Calculated properties

Q: What does r²SCAN+U give for Cs$_{2}$GeVF$_{6}$ in No. 225?
A: The CBM effective mass is 0.86 mₑ.

Task: estimate the r²SCAN+rVV10 result for BaGeF$_{4}$ in No. 129.
Answer: CBM effective mass 0.74 mₑ

Task: estimate the r²SCAN+U result for LiCdWF$_{8}$ in No. 82.
Answer: CBM effective mass 7.20 mₑ

Task: estimate the r2SCAN meta-GGA result for NaScP2S6 in Fdd2.
Answer: CBM effective mass 3.20 mₑ

Task: estimate the r2SCAN meta-GGA result for TlBS$_{3}$ in No. 14.
Answer: CBM effective mass 0.60 mₑ

Q: What does r²SCAN+rVV10 give for RbUTeSe in R3m?
A: The CBM effective mass is 0.46 mₑ.

Q: What does r²SCAN+rVV10 give for FeC$_{6}$N$_{6}$H$_{4}$ in No. 14?
A: The CBM effective mass is 6.70 mₑ.

Q: What does r²SCAN+rVV10 give for Cs$_{3}$Pb$_{2}$CdCl$_{9}$ in No. 164?
A: The CBM effective mass is 0.37 mₑ.

Q: What does r²SCAN+rVV10 give for RbLiLa2Se4 in Cmcm?
A: The CBM effective mass is 0.72 mₑ.

Q: What does r2SCAN meta-GGA give for Mg$_{2}$Si$_{5}$N$_{8}$ in No. 9?
A: The CBM effective mass is 0.44 mₑ.

Q: What does r²SCAN+U give for Hg$_{2}$Co$_{2}$O$_{2}$(SO$_{4}$)$_{2}$·H$_{2}$O in No. 57?
A: The CBM effective mass is 0.60 mₑ.

Q: What does r2SCAN meta-GGA give for Sr$_{3}$CrN$_{4}$ in No. 31?
A: The CBM effective mass is 1.80 mₑ.

Q: What does r²SCAN+rVV10 give for Cs$_{2}$SrCaI$_{6}$ in No. 225?
A: The CBM effective mass is 0.58 mₑ.

Q: What does r²SCAN+U give for Cs$_{2}$V$_{4}$O$_{9}$ in No. 84?
A: The CBM effective mass is 27.00 mₑ.

Task: estimate the r²SCAN+rVV10 result for C15H11NO4S in P-1.
Answer: CBM effective mass 5.20 mₑ

Task: estimate the r2SCAN meta-GGA result for Na$_{3}$Ga(HPO$_{4}$)(PO$_{4}$)(OH) in No. 12.
Answer: CBM effective mass 0.50 mₑ